Within r2SCAN, Os2Pu (Fd-3m, no. 227) is found to have a Fermi-level DOS projected onto Pu 6d orbitals (per eV per Pu atom) of 0.22, a Fermi-level DOS projected onto Pu 5f orbitals (per eV per Pu atom) of 3.50 and a Fermi-level DOS projected onto Os 5d orbitals (per eV per Os atom) of 0.90. Pt2B (Fddd, no. 70) was studied in r2SCAN, where its Fermi-level density of states g(E_F) in the presence of SOC equals 0.28 per eV per atom and its E_coh (SOC) equals 5.73 eV atom⁻¹. NbTeS4 (P-1, no. 2) was studied in r2SCAN+rVV10, where its valence-band density-of-states effective mass equals 3.6 m₀, its effective density of states for holes at T = 300 K equals 1.7e+20 cm^-3 and its valence-band separation E_v1 − E_v2 equals 0.23 eV. Y6CTe2 (P21/c) was studied in r2SCAN+rVV10, where its plasma frequency equals 1.40 eV, its root mean square (RMS) electron velocity on the Fermi surface equals 1.65 ×10⁵ m/s, its ρ·λ equals 45.3 ×10⁻¹⁶ Ω m², its plasma frequency along the direction where it is lowest equals 1.32 eV, its max. plasma freq. equals 1.48 eV and its resistivity–mean free path product along the best axis equals 41.0 ×10⁻¹⁶ Ω m². Within r2SCAN, Al2SiSe (I-42d) is found to have a hydrostatic pressure coefficient of the energy gap of -27.2 meV/GPa, a theoretical band gap volume deformation potential of 1.78 eV, a theoretical rate of change of the minimum vertical gap with the natural logarithm of volume of 1.44 eV and a bulk modulus under hydrostatic loading of 65.6 GPa. Within r2SCAN, SrCs2P2O7 (C2/c, no. 15) is found to have a mass per unit volume of 4.20 g cm⁻³. Within r2SCAN+U, In2FeLi3O6 (C2/m, no. 12) is found to have an energy above the convex hull of 38 meV atom⁻¹ and a mass per unit volume of 5.38 g cm⁻³. Within r2SCAN, AlPdCaSi2 (I-4m2, no. 119) is found to have an unscreened free-carrier plasma energy ħω_p of 4.57 eV, a lowest of the three principal unscreened plasma energies of 4.01 eV, a first (lowest) plasmon energy of 16.05 eV, a solar absorptance α_s (opaque) of 51 %, a light transmittance τ_v of a 10 nm layer of 29 % and a bandwidth of hyperbolic dispersion of 0.00 eV. YbCsI3 (Pnma, no. 62) was studied in r2SCAN+rVV10, where its centroid of the occupied I 5p PDOS (E_VBM = 0) equals -4.24 eV. Within r2SCAN, Ca4AuZn3 (Pmm2) is found to have an imaginary part of the interband dielectric function at 3 eV of 3.8 and an imaginary part of the interband dielectric function at 5 eV of 3.6. Sr2CaPuO6 (P21/c) was studied in r2SCAN, where its electron DOS mass m_de equals 13 m₀, its electron effective density of states (Nc) at 300 K equals 1.2e+21 cm^-3, its ΔE to next CB (same spin) equals 0.00 eV, its energy separation to the opposite-spin conduction band minimum equals 0.60 eV, its hole mass equals 5.8 m₀ and its valence-band density-of-states effective mass equals 4.6 m₀. Within r2SCAN + SOC, Hg2P3Cl (C2/c, no. 15) is found to have a valence-band spin-splitting energy of 0.00 meV, a coefficient α of the SOC-induced valence-band spin splitting of 0.00 eV Å, a conduction-band spin splitting Δ_c of 0.00 meV and a SOC-induced spin-splitting parameter α (conduction band) of 0.00 eV Å. Within r2SCAN+U, CaCo2P4O14 (P1, no. 1) is found to have a B/G of 1.77, a longitudinal speed of sound of 6.60 km s⁻¹, a transverse sound velocity of 3.75 km s⁻¹, an average acoustic velocity of 4.17 km s⁻¹, a characteristic Debye temperature Θ of 545 K and a κ_min of 1.5 W/(m K). GaAg2LiF6 (P21/c, no. 14) was studied in r2SCAN, where its first-neighbor distance r(Ga–F) equals 1.90 Å, its first-neighbor distance r(Li–F) equals 2.02 Å and its first-neighbor distance r(Ag–F) equals 2.42 Å. Within r2SCAN+rVV10 shifted to the HSE06 gap, LaBi5O9 (Cm) is found to have a n (E ∥ a, λ = 589 nm) of 2.54, a refractive index along c* at a wavelength of 589 nm of 2.62 and a n (E ∥ b, λ = 589 nm) of 2.62. 3R-NbS2 was studied in r2SCAN+rVV10, where its electron DOS mass m_de equals 6.8 m₀, its electron effective density of states (Nc) at 300 K equals 4.5e+20 cm^-3, its ΔE to next CB (same spin) equals 0.09 eV, its hole mass equals 3.6 m₀, its valence-band density-of-states effective mass equals 6.8 m₀ and its effective density of states for holes at T = 300 K equals 4.4e+20 cm^-3. Sn7YLa2 (Cmmm, no. 65) was studied in r2SCAN, where its bulk modulus B_0 equals 58 GPa. BiHgSb (C2/m, no. 12) was studied in HSE06, where its theoretical band-gap energy (incl. SOC) equals 0.00 eV. Sn2Ti4CN (P-3m1, no. 164) was studied in r2SCAN, where its number of electrons in occupied 2p states per C atom equals 3.4, its normalized first moment of the occupied C 2p projected density of states about E_F equals -3.74 eV, its number of electrons in occupied 2p states per N atom equals 4.1 and its normalized first moment of the occupied N 2p projected density of states about E_F equals -5.69 eV. Cu2TbNdO2Te2 (P4mm, no. 99) was studied in HSE06 (remark: 4f levels left out), where its theoretical direct band gap equals 2.52 eV, its theoretical band-gap energy (incl. SOC) equals 1.88 eV and its theoretical spin-orbit-corrected direct band-gap energy equals 2.33 eV. Ga5CuLa (P4/mmm, no. 123) was studied in r2SCAN, where its number of electrons in occupied 4s states per Ga atom equals 1.2, its normalized first moment of the occupied Ga 4s projected density of states about E_F equals -6.03 eV, its number of electrons in occupied 4p states per Ga atom equals 1.9 and its normalized first moment of the occupied Ga 4p projected density of states about E_F equals -3.39 eV. Within HSE06, PuCu2Ag3O6 (C2/m, no. 12) is found to have a theoretical bandgap of 2.3 eV. Ca2SiS4 (P21/m, no. 11) was studied in r2SCAN shifted to the HSE06 gap, where its n (E ∥ b, λ = 589 nm) equals 2.24, its refractive index along a* (λ = 589 nm) equals 2.27 and its index of refraction along c at a wavelength of 589 nm equals 2.28. Within r2SCAN, La5ScMg6 (Cmmm) is found to have a ΔE_f of -0.1 eV atom⁻¹.